Relaxed structures from a DFT study of Cr at the Σ9 (221)[1-10] symmetric tilt grain boundary in bcc Mo

They can include metastable forms and reference structures, such as a clean host or a free molecule. Learned potentials proposed many of the starting structures, and made any amorphous part.

A periodic cell (1 Cr and 143 Mo atoms), relaxed in r2SCAN with the first 21 atoms held:
144
Lattice="6.6838 6.6838 0 -6.6838 6.6838 0 0 0 25.7116" pbc="T T T"
Mo -2.228 5.874 0.525
Mo 2.228 5.874 0.525
Mo 0 12.558 0.525
Mo 0 4.36 0.55
Mo -2.228 11.044 0.55
Mo 2.228 11.044 0.55
Mo -2.228 2.847 0.97
Mo 2.228 2.847 0.97
Mo 0 9.531 0.97
Mo 0 1.44 1.784
Mo -2.228 8.124 1.784
Mo 2.228 8.124 1.784
Mo -2.228 5.255 23.908
Mo 2.228 5.255 23.908
Mo 0 11.939 23.908
Mo -4.456 6.87 24.622
Mo 0 6.87 24.622
Mo 4.456 6.87 24.622
Mo 0 1.664 24.924
Mo -2.228 8.348 24.924
Mo 2.228 8.348 24.924
Mo -4.455 6.611 2.285
Mo 0.001 6.612 2.284
Mo 4.456 6.612 2.284
Mo -2.228 5.048 2.843
Mo 2.228 5.048 2.843
Mo 0 11.732 2.844
Mo 0 3.598 3.257
Mo -2.227 10.282 3.257
Mo 2.228 10.282 3.256
Mo -4.455 8.8 3.814
Mo 0.001 8.801 3.816
Mo 4.456 8.801 3.815
Mo -0.002 0.647 4.376
Mo -2.228 7.331 4.376
Mo 2.228 7.332 4.378
Mo -4.456 5.828 4.889
Mo 0.001 5.829 4.888
Mo 4.455 5.829 4.888
Mo -2.229 4.335 5.402
Mo 2.228 4.337 5.401
Mo 0.001 11.019 5.402
Mo 0 2.853 5.932
Mo -2.228 9.537 5.932
Mo 2.229 9.534 5.938
Mo -4.456 8.054 6.453
Mo 0.001 8.054 6.457
Mo 4.455 8.054 6.457
Mo -2.224 6.562 6.991
Mo 2.228 6.563 6.995
Mo -0.003 13.246 6.991
Mo -4.455 5.08 7.515
Mo 0.002 5.08 7.514
Mo 4.457 5.08 7.514
Mo -2.23 3.585 8.034
Mo 2.228 3.587 8.032
Mo 0.002 10.269 8.034
Mo -0.002 2.111 8.547
Mo -2.225 8.795 8.547
Mo 2.228 8.792 8.567
Mo -4.455 7.294 9.094
Mo 0.012 7.299 9.108
Mo 4.445 7.3 9.108
Mo -2.222 5.817 9.608
Mo 2.228 5.822 9.612
Mo -0.005 12.501 9.608
Mo 0.004 4.341 10.175
Mo -2.23 11.025 10.175
Mo 2.229 11.015 10.174
Mo -2.235 2.85 10.666
Mo 2.228 2.854 10.652
Mo 0.007 9.534 10.666
Mo 0 1.431 11.06
Mo -2.225 8.115 11.06
Mo 2.23 8.094 11.172
Mo -4.455 6.493 11.771
Mo 0.034 6.502 11.807
Mo 4.424 6.502 11.807
Mo -2.22 5.021 12.078
Mo 2.229 5.048 12.081
Mo -0.006 11.704 12.077
Mo -0.001 0.794 13.381
Mo -2.274 2.276 13.402
Mo 2.227 2.322 13.405
Mo -2.226 7.477 13.381
Cr 2.228 7.497 13.403
Mo 0.045 8.96 13.402
Mo -0.001 3.823 13.792
Mo -2.23 10.507 13.792
Mo 2.227 10.471 13.783
Mo -2.232 5.22 14.634
Mo 2.227 5.285 14.605
Mo 0.001 11.904 14.633
Mo -4.456 6.745 15.122
Mo 0.014 6.749 15.1
Mo 4.441 6.749 15.1
Mo 2.227 8.293 15.623
Mo -0.001 1.629 15.684
Mo -2.23 8.313 15.684
Mo -2.234 3.068 16.091
Mo 2.227 3.085 16.085
Mo 0.005 9.752 16.091
Mo -4.457 4.549 16.646
Mo 0.003 4.56 16.639
Mo 4.451 4.56 16.639
Mo -2.228 6.027 17.208
Mo 2.226 6.032 17.2
Mo -0.003 12.711 17.208
Mo -4.457 7.53 17.719
Mo 0.004 7.532 17.713
Mo 4.45 7.532 17.713
Mo -0.002 2.341 18.233
Mo -2.23 9.025 18.233
Mo 2.227 9.019 18.229
Mo -2.229 3.822 18.761
Mo 2.227 3.824 18.761
Mo -0.001 10.506 18.761
Mo -4.457 5.305 19.286
Mo -0.001 5.308 19.284
Mo 4.453 5.308 19.284
Mo -0.002 0.115 19.821
Mo -2.228 6.799 19.821
Mo 2.227 6.8 19.821
Mo -4.456 8.282 20.345
Mo -0.001 8.282 20.344
Mo 4.456 8.282 20.344
Mo 0 3.093 20.861
Mo -2.229 9.777 20.861
Mo 2.227 9.775 20.86
Mo -2.229 4.568 21.382
Mo 2.227 4.569 21.381
Mo -0.001 11.252 21.382
Mo -4.457 6.067 21.928
Mo -0.001 6.067 21.929
Mo 4.455 6.067 21.929
Mo -0.001 0.861 22.442
Mo -2.229 7.545 22.442
Mo 2.227 7.545 22.441
Mo -2.229 2.341 23.003
Mo 2.227 2.341 23.004
Mo -0.001 9.025 23.003
Mo -0.001 3.827 23.49
Mo -2.23 10.511 23.49
Mo 2.227 10.511 23.49

A periodic cell (1 Cr and 144 Mo atoms), relaxed in r2SCAN with the first 21 atoms held:
145
Lattice="6.6838 6.6838 0 -6.6838 6.6838 0 0 0 25.7116" pbc="T T T"
Mo -2.228 5.874 0.525
Mo 2.228 5.874 0.525
Mo 0 12.558 0.525
Mo 0 4.36 0.55
Mo -2.228 11.044 0.55
Mo 2.228 11.044 0.55
Mo -2.228 2.847 0.97
Mo 2.228 2.847 0.97
Mo 0 9.531 0.97
Mo 0 1.44 1.784
Mo -2.228 8.124 1.784
Mo 2.228 8.124 1.784
Mo -2.228 5.255 23.908
Mo 2.228 5.255 23.908
Mo 0 11.939 23.908
Mo -4.456 6.87 24.622
Mo 0 6.87 24.622
Mo 4.456 6.87 24.622
Mo 0 1.664 24.924
Mo -2.228 8.348 24.924
Mo 2.228 8.348 24.924
Mo -4.455 6.606 2.263
Mo 0 6.606 2.263
Mo 4.456 6.607 2.261
Mo -2.227 5.039 2.829
Mo 2.229 5.039 2.828
Mo 0 11.723 2.828
Mo -0.002 3.593 3.239
Mo -2.228 10.276 3.233
Mo 2.231 10.277 3.239
Mo -4.459 8.792 3.79
Mo 0.004 8.793 3.79
Mo 4.456 8.794 3.786
Mo 0.001 0.636 4.348
Mo -2.228 7.319 4.348
Mo 2.227 7.32 4.348
Mo -4.457 5.814 4.856
Mo 0.001 5.816 4.856
Mo 4.456 5.82 4.853
Mo -2.228 4.326 5.375
Mo 2.224 4.322 5.363
Mo 0.003 11.004 5.362
Mo -0.01 2.839 5.898
Mo -2.228 9.521 5.883
Mo 2.239 9.522 5.899
Mo -4.463 8.032 6.414
Mo 0.007 8.031 6.415
Mo 4.455 8.04 6.413
Mo -2.228 6.535 6.945
Mo 2.226 6.547 6.949
Mo 0.003 13.23 6.949
Mo 4.457 5.073 7.442
Mo -4.459 5.053 7.478
Mo 0.006 5.053 7.478
Mo -2.227 3.576 8.006
Mo 2.213 3.562 7.968
Mo 0.016 10.245 7.968
Mo -0.017 2.081 8.505
Mo -2.228 8.756 8.452
Mo 2.246 8.765 8.505
Mo -4.461 7.262 9.046
Mo 0.006 7.262 9.046
Mo 4.456 7.287 9.049
Mo -2.228 5.768 9.564
Mo 2.222 5.8 9.575
Mo 0.007 12.484 9.575
Mo -2.228 11.008 9.939
Mo 0.013 4.318 10.155
Mo 2.217 11.001 10.153
Mo -2.228 2.827 10.622
Mo 2.188 2.798 10.553
Mo 0.04 9.481 10.552
Mo 0.013 1.413 11.045
Mo -2.227 8.002 10.954
Mo 2.218 8.097 11.046
Mo -4.452 6.455 11.789
Mo -0.002 6.454 11.789
Mo 4.458 6.474 11.753
Mo -2.227 5.009 12.074
Mo 2.299 4.96 12.082
Cr -2.227 10.147 12.103
Mo -0.069 11.643 12.081
Mo -0.033 0.802 13.385
Mo -2.227 2.337 13.415
Mo 2.189 2.325 13.439
Mo 2.264 7.486 13.385
Mo -2.228 7.611 13.376
Mo 0.04 9.009 13.438
Mo -0.004 3.85 13.861
Mo 2.23 10.532 13.86
Mo -2.228 10.631 14.264
Mo -2.228 5.291 14.635
Mo 2.172 5.294 14.703
Mo 0.053 11.979 14.702
Mo -4.444 6.796 15.149
Mo -0.012 6.8 15.149
Mo 4.456 6.801 15.182
Mo -0.006 1.657 15.708
Mo 2.233 8.34 15.71
Mo -2.228 8.321 15.751
Mo -2.229 3.114 16.121
Mo 2.197 3.1 16.166
Mo 0.032 9.784 16.166
Mo -4.44 4.583 16.693
Mo -0.016 4.584 16.694
Mo 4.456 4.602 16.773
Mo -2.229 6.049 17.246
Mo 2.215 6.065 17.265
Mo 0.011 12.748 17.265
Mo -4.457 7.556 17.764
Mo 0 7.556 17.764
Mo 4.456 7.57 17.771
Mo -0.012 2.363 18.275
Mo -2.229 9.045 18.296
Mo 2.238 9.047 18.275
Mo 2.217 3.845 18.813
Mo -2.228 3.851 18.803
Mo 0.011 10.528 18.814
Mo -4.455 5.327 19.323
Mo -0.004 5.325 19.324
Mo 4.454 5.334 19.334
Mo 0.002 0.136 19.86
Mo -2.228 6.818 19.857
Mo 2.225 6.82 19.859
Mo -4.459 8.299 20.379
Mo 0.003 8.299 20.379
Mo 4.456 8.3 20.383
Mo -0.004 3.108 20.891
Mo -2.229 9.792 20.894
Mo 2.231 9.791 20.892
Mo -2.229 4.581 21.405
Mo 2.226 4.582 21.409
Mo 0 11.265 21.409
Mo -4.455 6.079 21.954
Mo -0.002 6.08 21.954
Mo 4.455 6.081 21.954
Mo 0 0.872 22.462
Mo -2.229 7.555 22.46
Mo 2.226 7.555 22.462
Mo 2.227 2.35 23.025
Mo -2.227 2.351 23.028
Mo 0 9.035 23.024
Mo -0.001 3.833 23.506
Mo -2.228 10.514 23.508
Mo 2.227 10.516 23.508

A periodic cell (1 Cr and 143 Mo atoms, net moment 1.3 μB), relaxed in r2SCAN with the first 21 atoms held:
144
Lattice="6.6838 6.6838 0 -6.6838 6.6838 0 0 0 25.7116" pbc="T T T"
Mo -2.228 5.874 0.525
Mo 2.228 5.874 0.525
Mo 0 12.558 0.525
Mo 0 4.36 0.55
Mo -2.228 11.044 0.55
Mo 2.228 11.044 0.55
Mo -2.228 2.847 0.97
Mo 2.228 2.847 0.97
Mo 0 9.531 0.97
Mo 0 1.44 1.784
Mo -2.228 8.124 1.784
Mo 2.228 8.124 1.784
Mo -2.228 5.255 23.908
Mo 2.228 5.255 23.908
Mo 0 11.939 23.908
Mo -4.456 6.87 24.622
Mo 0 6.87 24.622
Mo 4.456 6.87 24.622
Mo 0 1.664 24.924
Mo -2.228 8.348 24.924
Mo 2.228 8.348 24.924
Mo -4.456 6.61 2.282
Mo 0 6.61 2.283
Mo 4.456 6.61 2.282
Mo -2.228 5.045 2.843
Mo 2.228 5.046 2.842
Mo 0 11.73 2.843
Mo 0.001 3.597 3.256
Mo -2.227 10.28 3.256
Mo 2.228 10.28 3.256
Mo -4.455 8.798 3.812
Mo 0 8.798 3.813
Mo 4.456 8.798 3.812
Mo 0 0.645 4.374
Mo -2.229 7.328 4.375
Mo 2.228 7.328 4.375
Mo -4.456 5.825 4.888
Mo 0 5.825 4.886
Mo 4.457 5.825 4.887
Mo -2.229 4.331 5.399
Mo 2.229 4.332 5.399
Mo 0 11.016 5.4
Mo 0 2.847 5.93
Mo -2.227 9.532 5.931
Mo 2.228 9.532 5.931
Mo -4.456 8.049 6.453
Mo 0 8.05 6.453
Mo 4.455 8.049 6.453
Mo -2.229 6.555 6.99
Mo 2.23 6.555 6.99
Mo 0 13.237 6.992
Mo -4.459 5.073 7.512
Mo 0.001 5.073 7.51
Mo 4.461 5.073 7.512
Mo -2.232 3.579 8.033
Mo 2.233 3.578 8.033
Mo 0 10.265 8.036
Mo 0 2.103 8.541
Mo -2.226 8.789 8.548
Mo 2.227 8.789 8.548
Mo -4.457 7.28 9.102
Mo 0.001 7.285 9.091
Mo 4.458 7.28 9.102
Mo -2.235 5.808 9.604
Mo 2.235 5.808 9.604
Mo 0 12.491 9.62
Mo 0.001 4.326 10.168
Mo -2.209 11.015 10.199
Mo 2.21 11.015 10.199
Mo -2.23 2.841 10.652
Mo 2.23 2.841 10.652
Mo 0 9.544 10.668
Mo 0.001 1.42 11.04
Mo -2.229 8.102 11.053
Mo 2.232 8.103 11.053
Mo -4.487 6.441 11.832
Mo 4.489 6.441 11.832
Mo 0.001 6.487 11.769
Cr 0.001 11.669 12.036
Mo -2.225 5.014 12.075
Mo 2.228 5.013 12.075
Mo 0 0.806 13.351
Mo -2.229 2.325 13.407
Mo 2.227 2.325 13.407
Mo -2.228 7.484 13.378
Mo 2.229 7.483 13.378
Mo -0.001 9.014 13.379
Mo -0.002 3.834 13.798
Mo -2.219 10.522 13.755
Mo 2.216 10.522 13.755
Mo -0.001 11.927 14.546
Mo -2.231 5.239 14.637
Mo 2.228 5.239 14.638
Mo -4.456 6.747 15.119
Mo 4.455 6.747 15.119
Mo -0.001 6.754 15.124
Mo -0.001 1.628 15.673
Mo -2.226 8.321 15.684
Mo 2.223 8.321 15.683
Mo -2.232 3.079 16.09
Mo 2.231 3.079 16.09
Mo -0.001 9.78 16.075
Mo -4.468 4.565 16.639
Mo 4.466 4.566 16.639
Mo -0.001 4.56 16.652
Mo -2.23 6.033 17.214
Mo 2.226 6.033 17.214
Mo -0.002 12.721 17.199
Mo -4.458 7.536 17.719
Mo -0.001 7.538 17.72
Mo 4.456 7.536 17.719
Mo -0.002 2.344 18.235
Mo -2.228 9.029 18.235
Mo 2.224 9.029 18.235
Mo -2.232 3.828 18.765
Mo 2.23 3.828 18.765
Mo -0.001 10.514 18.76
Mo -4.46 5.312 19.286
Mo -0.002 5.31 19.289
Mo 4.456 5.311 19.286
Mo -0.001 0.117 19.821
Mo -2.229 6.804 19.824
Mo 2.227 6.804 19.824
Mo -4.456 8.285 20.347
Mo 0 8.286 20.347
Mo 4.455 8.285 20.347
Mo -0.001 3.094 20.862
Mo -2.228 9.78 20.863
Mo 2.226 9.78 20.863
Mo -2.23 4.571 21.383
Mo 2.228 4.571 21.383
Mo -0.001 11.256 21.382
Mo -4.457 6.07 21.93
Mo -0.001 6.069 21.93
Mo 4.455 6.07 21.93
Mo -0.001 0.863 22.444
Mo -2.229 7.547 22.444
Mo 2.227 7.547 22.443
Mo -2.229 2.343 23.005
Mo 2.228 2.343 23.005
Mo -0.001 9.026 23.005
Mo -0.001 3.828 23.49
Mo -2.229 10.512 23.491
Mo 2.226 10.512 23.491

A periodic cell (1 Cr and 143 Mo atoms), relaxed in r2SCAN with the first 21 atoms held:
144
Lattice="6.6838 6.6838 0 -6.6838 6.6838 0 0 0 25.7116" pbc="T T T"
Mo -2.228 5.874 0.525
Mo 2.228 5.874 0.525
Mo 0 12.558 0.525
Mo 0 4.36 0.55
Mo -2.228 11.044 0.55
Mo 2.228 11.044 0.55
Mo -2.228 2.847 0.97
Mo 2.228 2.847 0.97
Mo 0 9.531 0.97
Mo 0 1.44 1.784
Mo -2.228 8.124 1.784
Mo 2.228 8.124 1.784
Mo -2.228 5.255 23.908
Mo 2.228 5.255 23.908
Mo 0 11.939 23.908
Mo -4.456 6.87 24.622
Mo 0 6.87 24.622
Mo 4.456 6.87 24.622
Mo 0 1.664 24.924
Mo -2.228 8.348 24.924
Mo 2.228 8.348 24.924
Mo -4.455 6.613 2.283
Mo 0 6.613 2.283
Mo 4.455 6.613 2.283
Mo -2.228 5.049 2.842
Mo 2.228 5.05 2.842
Mo 0 11.734 2.843
Mo 0.001 3.6 3.255
Mo -2.227 10.285 3.255
Mo 2.228 10.284 3.254
Mo -4.456 8.804 3.812
Mo 0.001 8.804 3.812
Mo 4.456 8.803 3.812
Mo -0.001 0.651 4.372
Mo -2.228 7.335 4.373
Mo 2.227 7.335 4.374
Mo -4.456 5.833 4.885
Mo 0 5.832 4.884
Mo 4.456 5.833 4.885
Mo -2.229 4.341 5.398
Mo 2.229 4.34 5.398
Mo 0 11.026 5.4
Mo 0 2.856 5.931
Mo -2.227 9.542 5.929
Mo 2.228 9.542 5.929
Mo -4.457 8.059 6.452
Mo -0.001 8.06 6.453
Mo 4.456 8.059 6.452
Mo -2.227 6.568 6.985
Mo 2.228 6.568 6.985
Mo 0.001 13.251 6.99
Mo -4.457 5.086 7.513
Mo 0.001 5.083 7.506
Mo 4.459 5.086 7.513
Mo -2.229 3.592 8.028
Mo 2.23 3.592 8.028
Mo 0 10.279 8.034
Mo -2.226 8.803 8.547
Mo 2.227 8.802 8.547
Mo 0 2.115 8.557
Mo -4.458 7.304 9.089
Mo 0 7.302 9.089
Mo 4.46 7.304 9.089
Mo -2.224 5.822 9.599
Mo 2.224 5.821 9.599
Mo 0 12.511 9.619
Mo 0.001 4.343 10.167
Mo -2.217 11.033 10.172
Mo 2.217 11.032 10.172
Mo -2.223 2.857 10.659
Mo 2.223 2.857 10.66
Mo 0 9.57 10.68
Mo 0.002 1.425 11.096
Mo -2.22 8.123 11.059
Mo 2.223 8.123 11.058
Mo -4.437 6.511 11.748
Mo 4.439 6.509 11.749
Mo 0 6.51 11.769
Mo -2.227 5.026 12.072
Mo 2.228 5.027 12.073
Mo 0.001 11.732 12.189
Mo 0.001 0.672 13.429
Mo -2.231 2.298 13.406
Mo 2.229 2.299 13.407
Mo -2.233 7.491 13.387
Mo 2.232 7.492 13.387
Mo -0.002 9.016 13.434
Mo -0.002 3.776 13.806
Mo -2.179 10.534 13.818
Mo 2.173 10.534 13.817
Mo -2.232 5.218 14.636
Mo 2.229 5.218 14.636
Cr -0.002 11.862 14.709
Mo -4.487 6.699 15.102
Mo -0.001 6.732 15.123
Mo 4.485 6.7 15.102
Mo -0.002 1.619 15.687
Mo -2.228 8.3 15.697
Mo 2.225 8.3 15.697
Mo -2.23 3.058 16.094
Mo 2.228 3.058 16.094
Mo -0.001 9.769 16.086
Mo -4.469 4.548 16.643
Mo -0.001 4.547 16.646
Mo 4.466 4.548 16.643
Mo -2.237 6.017 17.207
Mo 2.232 6.017 17.207
Mo -0.002 12.697 17.198
Mo -4.461 7.518 17.72
Mo -0.001 7.52 17.724
Mo 4.458 7.518 17.72
Mo -0.002 2.33 18.235
Mo -2.228 9.015 18.237
Mo 2.224 9.015 18.237
Mo -2.231 3.816 18.765
Mo 2.228 3.816 18.765
Mo -0.001 10.502 18.766
Mo -4.459 5.3 19.288
Mo -0.002 5.3 19.285
Mo 4.455 5.3 19.289
Mo -0.001 0.108 19.824
Mo -2.231 6.793 19.824
Mo 2.228 6.793 19.825
Mo -4.457 8.277 20.346
Mo 0 8.275 20.348
Mo 4.456 8.277 20.346
Mo -0.001 3.086 20.865
Mo -2.229 9.771 20.865
Mo 2.226 9.771 20.865
Mo -2.228 4.564 21.383
Mo 2.226 4.564 21.383
Mo -0.001 11.248 21.384
Mo -4.457 6.064 21.93
Mo -0.001 6.064 21.93
Mo 4.455 6.064 21.93
Mo -0.001 0.859 22.442
Mo -2.23 7.542 22.443
Mo 2.227 7.542 22.443
Mo -2.229 2.339 23.008
Mo 2.227 2.339 23.008
Mo -0.001 9.023 23.008
Mo -0.002 3.826 23.492
Mo -2.23 10.51 23.491
Mo 2.227 10.51 23.491

A periodic cell (1 Cr and 143 Mo atoms, net moment 1.1 μB), relaxed in r2SCAN with the first 21 atoms held:
144
Lattice="6.6838 6.6838 0 -6.6838 6.6838 0 0 0 25.7116" pbc="T T T"
Mo -2.228 5.874 0.525
Mo 2.228 5.874 0.525
Mo 0 12.558 0.525
Mo 0 4.36 0.55
Mo -2.228 11.044 0.55
Mo 2.228 11.044 0.55
Mo -2.228 2.847 0.97
Mo 2.228 2.847 0.97
Mo 0 9.531 0.97
Mo 0 1.44 1.784
Mo -2.228 8.124 1.784
Mo 2.228 8.124 1.784
Mo -2.228 5.255 23.908
Mo 2.228 5.255 23.908
Mo 0 11.939 23.908
Mo -4.456 6.87 24.622
Mo 0 6.87 24.622
Mo 4.456 6.87 24.622
Mo 0 1.664 24.924
Mo -2.228 8.348 24.924
Mo 2.228 8.348 24.924
Mo -4.455 6.606 2.281
Mo 0.001 6.606 2.281
Mo 4.456 6.606 2.281
Mo -2.228 5.039 2.841
Mo 2.228 5.038 2.841
Mo 0.001 11.723 2.841
Mo 0 3.591 3.256
Mo -2.227 10.275 3.257
Mo 2.228 10.275 3.255
Mo -4.455 8.789 3.812
Mo 0.001 8.79 3.814
Mo 4.457 8.79 3.814
Mo 0 0.634 4.373
Mo -2.228 7.318 4.373
Mo 2.228 7.319 4.373
Mo -4.455 5.814 4.888
Mo 0.001 5.814 4.884
Mo 4.457 5.814 4.884
Mo -2.23 4.32 5.398
Mo 2.228 4.321 5.397
Mo 0.002 11.004 5.398
Mo 0.002 2.835 5.93
Mo -2.228 9.519 5.93
Mo 2.229 9.517 5.934
Mo -4.456 8.034 6.452
Mo 0 8.034 6.45
Mo 4.456 8.034 6.45
Mo -2.224 6.538 6.991
Mo 2.228 6.539 6.987
Mo -0.002 13.222 6.991
Mo -4.454 5.055 7.513
Mo -0.002 5.056 7.508
Mo 4.461 5.056 7.509
Mo -2.229 3.556 8.034
Mo 2.229 3.564 8.03
Mo 0.004 10.24 8.034
Mo -0.006 2.087 8.542
Mo -2.22 8.77 8.542
Mo 2.229 8.766 8.539
Mo -4.455 7.264 9.095
Mo 0.016 7.264 9.107
Mo 4.442 7.264 9.107
Mo -2.226 5.791 9.607
Mo 2.229 5.799 9.599
Mo 0 12.475 9.607
Mo -0.011 4.305 10.177
Mo -2.213 10.99 10.177
Mo 2.229 10.963 10.172
Mo 2.229 2.822 10.631
Mo -2.261 2.809 10.659
Mo 0.035 9.492 10.66
Mo -0.011 1.407 11.043
Cr 2.23 8.034 10.955
Mo -2.214 8.091 11.043
Mo -4.454 6.473 11.781
Mo 0.029 6.461 11.826
Mo 4.431 6.462 11.825
Mo 2.23 4.988 12.047
Mo -2.233 4.998 12.074
Mo 0.011 11.683 12.075
Mo 2.229 7.607 13.242
Mo -0.001 0.821 13.371
Mo 2.228 2.339 13.41
Mo -2.216 2.362 13.418
Mo -2.225 7.504 13.371
Mo -0.013 9.046 13.419
Mo -0.001 3.856 13.813
Mo -2.23 10.54 13.813
Mo 2.226 10.566 13.8
Mo -2.226 5.273 14.64
Mo 2.226 5.317 14.585
Mo -0.006 11.956 14.64
Mo -4.457 6.771 15.132
Mo 0.01 6.78 15.116
Mo 4.445 6.78 15.116
Mo 2.227 8.329 15.645
Mo 0.001 1.653 15.686
Mo -2.232 8.338 15.686
Mo -2.231 3.102 16.094
Mo 2.227 3.113 16.085
Mo 0.002 9.786 16.094
Mo 0.007 4.587 16.647
Mo 4.446 4.587 16.648
Mo -4.457 4.58 16.658
Mo -2.227 6.053 17.217
Mo 2.226 6.057 17.198
Mo -0.005 12.737 17.217
Mo -4.457 7.554 17.725
Mo 0.002 7.555 17.718
Mo 4.451 7.555 17.718
Mo -0.001 2.363 18.238
Mo -2.23 9.047 18.237
Mo 2.226 9.041 18.23
Mo -2.228 3.842 18.767
Mo 2.227 3.844 18.765
Mo -0.003 10.526 18.767
Mo -4.458 5.324 19.29
Mo 0.001 5.326 19.287
Mo 4.451 5.326 19.287
Mo -0.002 0.133 19.825
Mo -2.228 6.816 19.825
Mo 2.227 6.816 19.822
Mo -4.456 8.297 20.349
Mo 0 8.297 20.348
Mo 4.455 8.297 20.348
Mo -0.001 3.106 20.866
Mo -2.229 9.79 20.866
Mo 2.227 9.789 20.864
Mo -2.229 4.58 21.383
Mo 2.227 4.58 21.383
Mo -0.002 11.264 21.383
Mo -4.457 6.077 21.931
Mo 0 6.077 21.932
Mo 4.454 6.077 21.932
Mo -0.002 0.869 22.445
Mo -2.229 7.553 22.445
Mo 2.227 7.553 22.444
Mo -2.229 2.348 23.006
Mo 2.227 2.347 23.007
Mo 0 9.032 23.007
Mo -0.001 3.831 23.491
Mo -2.23 10.515 23.491
Mo 2.227 10.515 23.491

A periodic cell (1 Cr and 144 Mo atoms), relaxed in r2SCAN with the first 21 atoms held:
145
Lattice="6.6838 6.6838 0 -6.6838 6.6838 0 0 0 25.7116" pbc="T T T"
Mo -2.228 5.874 0.525
Mo 2.228 5.874 0.525
Mo 0 12.558 0.525
Mo 0 4.36 0.55
Mo -2.228 11.044 0.55
Mo 2.228 11.044 0.55
Mo -2.228 2.847 0.97
Mo 2.228 2.847 0.97
Mo 0 9.531 0.97
Mo 0 1.44 1.784
Mo -2.228 8.124 1.784
Mo 2.228 8.124 1.784
Mo -2.228 5.255 23.908
Mo 2.228 5.255 23.908
Mo 0 11.939 23.908
Mo -4.456 6.87 24.622
Mo 0 6.87 24.622
Mo 4.456 6.87 24.622
Mo 0 1.664 24.924
Mo -2.228 8.348 24.924
Mo 2.228 8.348 24.924
Mo -4.457 6.627 2.266
Mo 0 6.629 2.265
Mo 4.457 6.627 2.267
Mo -2.227 5.067 2.831
Mo 2.227 5.067 2.831
Mo -0.001 11.75 2.831
Mo 0 3.62 3.232
Mo -2.227 10.305 3.234
Mo 2.227 10.305 3.234
Mo -4.454 8.83 3.788
Mo 0 8.83 3.786
Mo 4.454 8.83 3.789
Mo -0.001 0.682 4.348
Mo -2.23 7.365 4.347
Mo 2.23 7.365 4.348
Mo -4.457 5.864 4.853
Mo 0 5.868 4.852
Mo 4.456 5.865 4.853
Mo -2.231 4.378 5.365
Mo 2.23 4.377 5.365
Mo 0 11.066 5.371
Mo 0 2.896 5.891
Mo -2.222 9.584 5.896
Mo 2.221 9.583 5.895
Mo -4.456 8.103 6.415
Mo -0.001 8.106 6.409
Mo 4.454 8.102 6.415
Mo -2.233 6.62 6.941
Mo 2.233 6.62 6.941
Mo -0.001 13.297 6.943
Mo -4.452 5.133 7.471
Mo 0.001 5.145 7.453
Mo 4.453 5.133 7.47
Mo -2.237 3.647 7.972
Mo 2.235 3.648 7.973
Mo 0 10.341 7.991
Mo -0.001 2.173 8.494
Mo -2.219 8.858 8.508
Mo 2.218 8.859 8.509
Mo -4.466 7.371 9.036
Mo 0 7.388 9.021
Mo 4.465 7.371 9.036
Mo -2.238 5.898 9.547
Mo 2.237 5.898 9.547
Mo -0.001 12.554 9.554
Mo -0.001 4.433 9.989
Mo -2.217 11.093 10.105
Mo 2.215 11.092 10.106
Mo -2.26 2.932 10.603
Mo 2.258 2.932 10.602
Mo -0.001 9.624 10.64
Mo 0 1.477 11.031
Mo -2.248 8.2 11.052
Mo 2.25 8.2 11.053
Mo 0.001 6.66 11.641
Mo -4.489 6.603 11.693
Mo 4.487 6.606 11.692
Mo 2.29 5.148 12.039
Mo -2.29 5.151 12.039
Mo -0.001 11.8 12.072
Mo -0.001 3.848 12.478
Mo -0.001 0.868 13.432
Mo -2.243 2.283 13.393
Mo 2.243 2.284 13.393
Mo -2.191 7.426 13.375
Mo 2.189 7.424 13.377
Mo 0.001 8.988 13.411
Mo -2.233 10.457 13.835
Mo 2.231 10.459 13.836
Cr 0.001 3.58 14.649
Mo -2.179 5.115 14.681
Mo 2.178 5.114 14.681
Mo 0 11.871 14.654
Mo -0.001 6.634 15.119
Mo -4.434 6.685 15.113
Mo 4.434 6.681 15.113
Mo -2.216 8.247 15.699
Mo 2.215 8.247 15.699
Mo -0.001 1.495 15.823
Mo 0 9.693 16.117
Mo -2.277 2.983 16.198
Mo 2.276 2.982 16.2
Mo -4.454 4.499 16.663
Mo 4.454 4.498 16.663
Mo 0 4.501 16.828
Mo -2.236 5.974 17.239
Mo 2.234 5.974 17.24
Mo -0.001 12.637 17.243
Mo -4.441 7.464 17.763
Mo -0.001 7.487 17.753
Mo 4.439 7.464 17.764
Mo -0.001 2.275 18.329
Mo -2.209 8.966 18.273
Mo 2.207 8.966 18.272
Mo -2.247 3.772 18.82
Mo 2.247 3.772 18.82
Mo 0 10.466 18.788
Mo -4.457 5.258 19.318
Mo -0.001 5.274 19.343
Mo 4.455 5.257 19.318
Mo 0 0.068 19.861
Mo -2.227 6.761 19.858
Mo 2.227 6.761 19.859
Mo -4.448 8.244 20.379
Mo 0.001 8.247 20.378
Mo 4.448 8.243 20.378
Mo -0.001 3.063 20.902
Mo -2.22 9.745 20.891
Mo 2.219 9.744 20.89
Mo -2.231 4.539 21.412
Mo 2.23 4.54 21.412
Mo -0.001 11.223 21.405
Mo -4.456 6.045 21.951
Mo -0.001 6.048 21.955
Mo 4.456 6.046 21.951
Mo 0 0.842 22.457
Mo -2.228 7.527 22.458
Mo 2.227 7.527 22.457
Mo -2.23 2.33 23.027
Mo 2.229 2.33 23.025
Mo -0.001 9.016 23.032
Mo -0.001 3.816 23.512
Mo -2.228 10.502 23.507
Mo 2.225 10.502 23.507
